Calculated properties

hybrid DFT (HSE06) gives tetragonal HgSe₂Zn (space group I4̄2d, No. 122) a calculated band gap Eg of 1.00 eV.

TASK gives orthorhombic Ca₂Ga₂O₅ (space group Ima2, No. 46) a calculated TASK lowest direct band gap minus fundamental band gap of 0.00 eV.

r2SCAN, with independent particles gives DyHg2 (space group P6/mmm) a k (film, λ = 193 nm) of 1.71, a film RI at 193 nm of 0.69 and a thickness needed to block 193 nm light to OD 3 of 68 nm.

r2SCAN+rVV10 gives a (010) slab of orthorhombic InK₅Se₄ (space group Pmn2₁, No. 31) a specific surface energy of 0.22 J m⁻².